DFT results

Q: What does r2SCAN meta-GGA give for Rb2NbF6 [P-3m1]?
A: The modulus of rigidity (G) is 15 GPa and the tensile modulus is 38 GPa.

Q: What does r2SCAN meta-GGA give for Ti4C3N [Pm-3m]?
A: The modulus of rigidity (G) is 210.4 GPa and the tensile modulus is 503 GPa.

Task: estimate the r2SCAN meta-GGA result for LuNi2IrB2 [Cmmm].
Answer: modulus of rigidity (G) 124 GPa and tensile modulus 315 GPa

Task: estimate the r2SCAN+rVV10 result for NaAuTe [P6_3/mmc].
Answer: modulus of rigidity (G) 13 GPa and tensile modulus 36 GPa

Task: estimate the r2SCAN meta-GGA result for Sr2Cu3Ga [P6/mmm].
Answer: modulus of rigidity (G) 18 GPa and tensile modulus 47 GPa

Q: What does DFT (PBE) give for half-Heusler MgAuSn [F-43m]?
A: The modulus of rigidity (G) is 26 GPa and the tensile modulus is 68 GPa.

Task: estimate the r2SCAN meta-GGA result for CaMn2B6 [Immm].
Answer: modulus of rigidity (G) 163 GPa and tensile modulus 378 GPa

Q: What does r2SCAN meta-GGA give for CoGa3 [P4_2/mnm]?
A: The modulus of rigidity (G) is 70.3 GPa and the tensile modulus is 175 GPa.

Q: What does r2SCAN meta-GGA give for IrSn2 [Fm-3m] (no spin)?
A: The modulus of rigidity (G) is 34 GPa and the tensile modulus is 95 GPa.

Task: estimate the r2SCAN meta-GGA result for Hf3Re3B2As [P-6].
Answer: modulus of rigidity (G) 139 GPa and tensile modulus 351 GPa

Task: estimate the r2SCAN meta-GGA result for NdHo3S6 [P2_1/m].
Answer: modulus of rigidity (G) 38 GPa and tensile modulus 97 GPa

Task: estimate the r2SCAN+rVV10 result for CsCaBi [Pnma].
Answer: modulus of rigidity (G) 14 GPa and tensile modulus 34 GPa